Simulation summary

gas-phase electron-impact dissociative ionization e + P(O)H₂ → P(O)H⁺ + H + 2e; r2SCAN-D4//ωB97X-D3(BJ) (remark: not checked against measurements); thermochemical onset at 0 K 12.44 eV
non-crystalline SiO₂ with 4.1 surface OH groups per square nanometer, AlCl3 adsorbed on a full inhibitor layer of (dimethylamino)trimethylsilane (bound by SiMe3(NMe2) + H* → SiC3H9* + C2H7N; 2.8 per nm²), 1.45 nm² supercell; transition-state theory on ωB97M-V//r2SCAN+rVV10 (remark: not checked against measurements; one patch of a glass that a learned potential made; the slab has a lower form; with estimated vibrations); k_B T² d ln k_des/dT for molecular desorption at 250 °C 0.84 eV; base-10 logarithm of the rate constant for desorption of the intact molecule in s⁻¹ at 150 °C 7.5; base-10 logarithm of the rate constant for desorption of the intact molecule in s⁻¹ at 250 °C 9.5; base-10 logarithm of the rate constant for desorption of the intact molecule in s⁻¹ at 350 °C 10.7
zinc(II) oxide, rhodium substituting for zinc (Rh_{Zn}); G0W0@r2SCAN + r2SCAN relaxation energies (remark: less sure for a partly filled d or f shell; a charge may not be stable; an unsure finite-size correction; the host's gap may be too narrow; a doubtful quasiparticle; not converged with the cell's size; not checked against measurements); (2+/3+) defect level above the top of the valence band 0.22 eV
c-indium sesquioxide, vacancy-assisted diffusion of substitutional calcium on indium sites, path: the lowest for long-range travel, charge -4; r2SCAN (remark: the pair may not be bound; a rival form or path lies close; not checked against measurements); lowest eigenvalue of the saddle-point elastic dipole tensor relative to the orientation-averaged ground state (positive for lattice expansion) -8.1 eV; ΔP_2 (ΔP_1 ≤ ΔP_2 ≤ ΔP_3), principal values of the saddle-point elastic dipole minus the orientation-averaged ground-state dipole, positive = expansive 2.0 eV; largest eigenvalue of ΔP_ij = P_ij(saddle) − ⟨P_ij(ground state)⟩ averaged over orientations (positive for lattice expansion) 4.8 eV
interstitially incorporated Ge in amorphous Si₃N₄, E_F = E_CBM − E_g/2; PBEsol on r2SCAN geometries (remark: not checked against measurements; a learned potential made the glass; no lower charge was tried; the guest binds to a flaw of the glass in some cells); lowest-energy charge state 0.00 e
low-density a-InGaZnO₄ (ρ = 5.24 g/cm³), O atom (neighbours Ga at 1.89 Å (which has 4 O), In at 2.25 Å (5 O), In at 2.29 Å (5 O), In at 2.36 Å (5 O); 2.66 Å from the defect) at an O vacancy (charge +2; the missing O was bonded to 1 In, 1 Ga and 1 Zn; nearest metals In at 2.2 Å, Zn at 2.7 Å, Ga at 2.8 Å, Zn at 3.0 Å and Zn at 3.2 Å); r2SCAN ΔSCF (remark: not checked against measurements; a learned potential made the glass; without the cell's charged background, about 0.2 eV higher per unit of positive charge); O 1s core-level binding energy shift relative to the O average in the defect-free film 0.38 eV
gas-phase reaction [BaF2]2 → 2 BaF2; CCSD(T)//PBE0-D3(BJ) (remark: not checked against measurements); ΔH_298K of dissociation 242.8 kJ mol⁻¹
(-103)-oriented twin boundary within monoclinic HfO₂; PBEsol (remark: not checked against measurements; a lower structure may exist; may depend on the cell's size); interfacial work of separation 2.10 J/m2
tetragonal barium titanium oxide (P4mm), tetragonal perovskite structure, in tension along [110], other stresses relaxed; r2SCAN (remark: in r2SCAN the structure is unstable, or nearly so, even before it's strained); relative change in volume ΔV/V_0 under 1% tensile strain 0.3 %; relative change in volume ΔV/V_0 under 2.5% tensile strain 0.8 %; relative change in volume ΔV/V_0 under 5% tensile strain 1.8 %; relative change in volume ΔV/V_0 under 7.5% tensile strain 3.1 %; relative change in volume ΔV/V_0 under 10% tensile strain 4.5 %; relative change in volume ΔV/V_0 under 12.5% tensile strain 6.0 %
aqueous cleavage of the Si-O bond of SiF3-OSO2OH (a cluster model of SiO2 in sulfuric acid) by F⁻, microsolvated by 3 extra waters, 1 mol/L etchant, associative route; LC-ωPBE-D3(BJ)/SMD//B3LYP-D4 (remark: this method missed its lab check); relative Gibbs energy of the pre-reactive complex (25 °C, separated reactants as zero) -72.7 kJ mol⁻¹; ΔG at 25 °C from the separated reactants to the first transition state (Si–F bond formation with hydrogen transfer) -65.1 kJ mol⁻¹; G(first intermediate, adduct) − G(separated reactants) at 25 °C -118.2 kJ mol⁻¹; free energy of the second transition state (Si–O bond formation and hydrogen transfer) with respect to the isolated reactants at 25 °C -97.5 kJ mol⁻¹; Gibbs free energy of the second intermediate (adduct) relative to the separated reactants at 25 °C -128.4 kJ mol⁻¹; Gibbs free energy change for forming the third intermediate (adduct) from the isolated reactants at 25 °C -108.2 kJ mol⁻¹
gaseous Al(NEtMe)3, name: tris(ethylmethylamido)aluminium; r2SCAN-D4//ωB97X-D3(BJ) (remark: not checked against measurements; the ion is at best metastable); adiabatic electron affinity (EA_a) 0.01 eV; vertical detachment energy of the anion 1.04 eV
gaseous CoOF2, name: difluorooxocobalt; ωB97M-V//ωB97X-D3(BJ) (remark: not checked against measurements); vertical EA 3.43 eV; adiabatic electron affinity (EA_a) 4.44 eV
pristine β-Si₃N₄(0001), band of the C-H stretch of CH2 bonded to C and N (the highest in wavenumber of 3 such; 2 modes per cell) at the reacting site after the step Hf(NEtMe)4 → Hf(NEtMe)3* + NEtMe*, cell area 1.5 nm²; PBEsol (remark: not checked against measurements; the product may have lower forms); IR intensity per cell with the field normal to the surface 0.4 km/mol
alpha-Al2O3 (R-3c), Y on Al's site, net spin 1 μB at charge +1 and 0 μB at charge 0; DD-r2SCAN; (0/+) defect level above the top of the valence band 1.43 eV; donor ionization energy (0/+) 8.72 eV
breithauptite (NiSb) (P63/mmc), averaged over orientations, single crystal with fully diffuse surfaces; r2SCAN with spin–orbit coupling + a Boltzmann size-effect model (remark: not checked against measurements; its bulk resistivity comes from a calculation that missed its lab check); electrical resistivity as a 5 nm thin film at 295 K 18.4 uOhm cm; electrical resistivity as a 10 nm thin film at 295 K 13.7 uOhm cm; electrical resistivity as a 20 nm thin film at 295 K 11.1 uOhm cm; electrical resistivity as a 50 nm thin film at 295 K 9.59 uOhm cm
bare Ru(0001) surface, reaction Hf(MeCp)2Me(OMe) → Hf(MeCp)2(OMe)* + Me* (Hf(MeCp)2Me(OMe) = methoxo(methyl)bis(methylcyclopentadienyl)hafnium) at a full inhibitor layer of ethanol (bound by EtOH → C2H5O* + ½ H2; 5.7 per nm²), 1.57 nm² supercell; optB88-vdW//r2SCAN+rVV10 (remark: not checked against measurements; a product has no bond to the surface, and might desorb; the inhibitors move aside, over an unknown barrier); ΔE_r for forming the adsorbed products from the non-interacting reactants 0.38 eV
dissociative (e,2e) ionization of gas-phase NSi₂H₆ to SiH₃⁺ and neutral SiH₃N, parent molecule: disilylaminyl radical; ωB97M-V//ωB97X-D3(BJ) (remark: not checked against measurements); thermochemical onset at 0 K 12.05 eV
bare, unpassivated (110) NiAl, C atom (bonded to 3 H and O) of intact adsorbed MeOH, at a coverage of 1.08/nm²; PBEsol ΔSCF on r2SCAN+rVV10 geometries (remark: not checked against measurements); core-level C 1s binding-energy shift (relative to C bonded to 3 H and O in gaseous MeOH, after adding the adsorbate-free surface's work function) -0.94 eV
Pca2_1 Hf₀.₅Zr₀.₅O₂ (101) slab in vacuum (8 cation layers), c as the polar axis, Hf layers alternating with Zr layers, 37 Å² surface cell with 1 H₂O added to each side and 1 H⁺ removed from the positive side and placed on the negative side; r2SCAN+rVV10 (remark: not checked against measurements); cation interlayer relaxation Δd_1,2 vs. bulk (counted from the P+ surface) -9.3 %; cation interlayer relaxation Δd_2,3 vs. bulk (counted from the P+ surface) 1.2 %; cation interlayer relaxation Δd_3,4 vs. bulk (counted from the P+ surface) 0.5 %; cation interlayer relaxation Δd_4,5 vs. bulk (counted from the P+ surface) -0.3 %; cation interlayer relaxation Δd_5,6 vs. bulk (counted from the P+ surface) -1.0 %; cation interlayer relaxation Δd_6,7 vs. bulk (counted from the P+ surface) 2.0 %
monoclinic zirconium oxide, nitrogen in an interstitial position (Nᵢ), charge +2, C1 symmetry, local vibrational mode: the highest of 2; r2SCAN (remark: its lab check passed, but had no case like this); isotopic shift in harmonic frequency on replacing the defect's ¹⁴N with ¹⁵N -23.2 cm-1
gas-phase reaction SnH3F → SnH2 + HF; transition-state theory on CCSD(T)//PBE0-D3(BJ) (remark: not checked against measurements); log10(k∞/s⁻¹) at 200 °C -9.9; log10(k∞/s⁻¹) at 300 °C -5.8; log10(k∞/s⁻¹) at 400 °C -2.8
rutile-structured TiO₂ with 2 aluminum substituted for titanium and 1 missing oxygen atom per 8 formula units, lowest-energy configuration found, (001) film under 0% biaxial strain, space group Cm, ideal rutile axes with a ≤ b; PBEsol on r2SCAN+rVV10 geometries (remark: not checked against measurements); mean Born dynamical charge of oxygen in the a direction -2.54 e; bb component of the Born effective charge tensor averaged over O sites -2.54 e; average dynamical effective charge of oxygen in the c direction -3.02 e
non-crystalline In–Ga–Zn oxide with [In]:[Ga]:[Zn] = 2:2:1, O atom (bonded to 3 In and 1 Zn; 3.86 Å from the defect) at interstitial H (charge -1; as a hydroxyl; nearest metals Ga at 2.4 Å, In at 2.4 Å, Zn at 2.5 Å, Zn at 2.7 Å and In at 3.1 Å); HSE06 on r2SCAN geometries (remark: such values missed their lab check; a learned potential made the glass; metals trap two of the electrons, and in HSE06 such forms are almost never as stable as charge +1; includes a lasting rearrangement of the glass); ¹⁷O quadrupole coupling constant (C_Q) 1.93 MHz
pyridine adsorbed on bare bixbyite Y2O3(111), adsorbed as the whole molecule, 0.52 per square nanometre; RPBE-D3//r2SCAN+rVV10; adsorption energy E_ads (negative = exothermic) -1.15 eV
gas-phase dissociative electron attachment e⁻ + AlCl(NEt2) → AlCl⁻ + NEt2; CCSD(T)//ωB97X-D3(BJ) (remark: not checked against measurements); thermochemical onset at 0 K 1.74 eV
diamond (carbon), substitutional palladium dopant (Pd_{C}), +2 charge state, 1 × 10²⁰ defects per cm³, at 300 K within the relaxation time approximation, excluding scattering by free carriers; HSE06 (partly with r2SCAN force constants) + T-matrix and Boltzmann transport (remark: the same calculation in r2SCAN missed its lab check on dopants that give free carriers; from a small supercell, whose images affect the defect strongly); phonon frequency at 50% cumulative lattice thermal conductivity 12 THz; MFP below which phonons contribute 50% of the lattice thermal conductivity 200 nm
aqueous cleavage of the Hf-N bond of Hf(NH2)3-NHHf(NH2)3 (a cluster model of a nitrogen-rich nitride of Hf) by HF2⁻, microsolvated by 3 extra waters, 1 mol/L etchant, metal binds the entering ligand first; ωB97M-V/SMD//B3LYP-D4 (remark: this method missed its lab check; includes the metal's uptake of water; the metal may hold too few waters; forms with a further bridge, which can be much lower, were left out); relative Gibbs energy of the pre-reactive complex (25 °C, separated reactants as zero) -317.4 kJ mol⁻¹; Gibbs free energy at 25 °C of intermediate Int1 (after the metal binds a new ligand other than water, before bond cleavage) referenced to the infinitely separated reactants -392.4 kJ mol⁻¹; G_rel(TS2) at 25 °C (Hf–F bond making, isolated reactants = 0) -346.8 kJ mol⁻¹; Gibbs energy of the 2nd intermediate with respect to the infinitely separated reactants at 25 °C (bond retained, new group other than water coordinated to the metal) -419.2 kJ mol⁻¹; Gibbs free energy change at 25 °C from the isolated reactants to the third transition state (transfer of hydrogen) -397.5 kJ mol⁻¹; G(INT3) − G(separated reactants) at 25 °C with the bond intact and a new non-water group bound to the metal -414.5 kJ mol⁻¹
bare W(110), C atom (bonded to H and 2 C, and to W of the surface; one of 3 alike) of intact adsorbed aniline, coverage 0.88 per nm²; r2SCAN on r2SCAN+rVV10 geometries; ground-state Bader charge of C -0.23 e; atoms-in-molecules (AIM) charge on C with the core vacancy present and its charge counted -1.22 e; Bader electron gain ΔN of the adsorbate in response to core ionization (overestimates the transferred charge) 0.85; max–min spread in initial-state C 1s chemical shifts among like atoms 0.32 eV
gas-phase electron-impact dissociative ionization MoH₂F₄ + e⁻ → MoH₂F₃⁺ (rearranged) + F + 2e⁻; r2SCAN-D4//ωB97X-D3(BJ) (remark: not checked against measurements); thermochemical onset at 0 K 12.79 eV
electron-attachment-induced fragmentation of vapor-phase PtBr₃ into PtBr₂⁻ and neutral Br; r2SCAN-D4//ωB97X-D3(BJ) (remark: not checked against measurements); thermochemical onset at 0 K -1.53 eV
the reaction SiH2CH2CHCH2* → CH2CHCH2* + SiH2* on Si-terminated NiSi2(111); RPBE//rev-vdW-DF2 (remark: not checked against measurements); ΔE of reaction with adsorbates at infinite separation 0.29 eV
bare Cu(111) surface, reaction Hf(OiPr)4 → Hf(OiPr)3* + OiPr* (Hf(OiPr)4 = tetraisopropoxohafnium) at a full inhibitor layer of butanethiol (bound by BuSH → C4H9S* + ½ H2; 6.1 per nm²), supercell area 1.48 nm², p_gas = 10 Pa; transition-state theory on r2SCAN+rVV10 (remark: not checked against measurements; a structure isn't fully relaxed; a surface atom is drawn up, over an unknown barrier; from a constrained structure, not a true saddle; its electronic state is in doubt; the final products' energy is unknown; with estimated vibrations); log10 of the net rate per site in s⁻¹ at 150 °C, for this reaction in the absence of competing ones -51.1; log10 of the net rate per site in s⁻¹ at 250 °C, for this reaction in the absence of competing ones -42.1; log10 of the net rate per site in s⁻¹ at 350 °C, for this reaction in the absence of competing ones -36.0